Al2GaB2N5(010) surface in No. 44, 14.3 Å thin film by PBEsol -> E_vac − E_VBM 4.24 eV
intermetallic La4PdRh3 in No. 8 by LAK (remark: doubtful: it includes the strain energy of another functional's geometry) -> mixing enthalpy with respect to Cmcm LaRh and Cmcm LaPd -16.52 meV atom⁻¹
intermetallic Ru4IrNi2 in No. 156, Pt_Ru center (site 5 of 8), 4.17% Pt-doped by r2SCAN+rVV10 -> D(E) averaged from about 0.4 eV below to about 0.4 eV above E_F 1.080 states/eV per atom
intermetallic TaMoCuAl8 in No. 8, V_Al^0 center (next to 8 Al, 2 Cu and 2 Ta), 33-atom supercell by HSE06 -> D(E) averaged from about 0.4 eV below to about 0.4 eV above E_F 0.238 states/eV per atom
ordered Mg0.25Cd0.5Zn0.25O(010) surface in No. 12, 6.3 Å thin film by r2SCAN+rVV10 -> calculated E_g (direct) 0.529 eV
intermetallic RhPd3 in No. 139 by OFR2 -> D(E) averaged from about 0.2 eV below to about 0.2 eV above E_F 1.660 states/eV per atom, Fermi-surface average of v_F 2.827 10⁵ m/s, DOS spin polarization near E_F 4.19 %, largest atomic spin magnetic moment 0.713 Bohr magnetons
Pb3SSeTe in No. 11 by WC (remark: doubtful) -> directionally averaged hole effective mass (harmonic mean) 0.343 m_e
intermetallic FePtPdNi5 in No. 123, Co_Ni center (next to 4 Fe and 8 Ni), on 1 of 20 sublattice sites by r2SCAN -> D(E) averaged from about 0.4 eV below to about 0.4 eV above E_F 0.902 states/eV per atom, DOS spin polarization near E_F -60.33 %, net spin magnetisation per cell 30.3 Bohr magnetons, largest atomic spin magnetic moment 3.186 Bohr magnetons
intermetallic CaZrIr2 in No. 123 by r2SCAN+SOC -> calculated electronic band gap 0.00 eV
Hf3Zr3B3N2 in Cm by HSE06 -> D(E) averaged from about 0.4 eV below to about 0.4 eV above E_F 0.252 states/eV per atom
Mg2LaPt2 in P2/m, In substituting for Mg, 1 in 12 by r2SCAN -> length of lattice vector a 4.246 Å, unit-cell parameter b 4.274 Å, cell length c 5.888 Å, ⟨d⟩ from the doped site to its 8 NNs 2.872 Å, volumetric strain based on volume per atom 0.530 %
CoNiCu2 in P-6m2, (11-20) surface, 6.2 Å film by MACE-MPA-0 (machine-learned potential) -> specific surface energy 1.95 J m-2
hexagonal WC in No. 187, Mn_W center, on 1 of 18 sublattice sites by optPBE-vdW -> D(E) averaged from about 0.4 eV below to about 0.4 eV above E_F 0.159 states/eV per atom
intermetallic CrMn2Co(110) surface in No. 123, 6.0 Å thin film by PBEsol (remark: doubtful) -> calculated electronic band gap 0.00 eV
manganese copper sulfide Mn4CuS8 in No. 216, (001) facet, 9.2 Å thin film by HSEsol (remark: not the ground state) -> largest atomic spin magnetic moment 3.775 Bohr magnetons
osmium ruthenium phosphide OsRuP4 in No. 10, Co_Ru center, on 1 of 8 sublattice sites by HSE06 -> length of lattice vector a 5.074 Å, unit-cell parameter b 2.888 Å, cell length c 5.871 Å, ⟨d⟩ from the doped site to its 6 NNs 2.301 Å, volumetric strain based on volume per atom -0.470 %